## Zr2Ti2Co in C2/m
DFT (r2SCAN) results
reflectance at a wavelength of 450 nm: 54 %
reflectance at a wavelength of 550 nm: 56 %
reflectance at a wavelength of 633 nm: 59 %
reflectance at a wavelength of 650 nm: 59 %